DFT results

pristine Ru(0001), surface Ru atom (bonded to 9 Ru, and to O of the adsorbate; level with the adsorbate-free surface's top heavy atom; one of 2 alike) beside intact adsorbed CF3COOH, coverage 0.99 per nm² by RPBE ΔSCF on r²SCAN+rVV10 geometries (remark: its lab check passed, but had no case like this) → binding energy of the Ru 3d5/2 photoemission line (zero at the Fermi level, calibrated using one measured line) 279.81 eV, ΔE<sub>B</sub>(Ru 3d5/2) relative to the substrate line -0.19 eV